Simulation summary

TaW2Mo (space group Imm2) / HSEsol / density of states within about 0.2 eV of the Fermi level: 0.294 states/eV per atom / mean Fermi velocity: 9.132 10⁵ m/s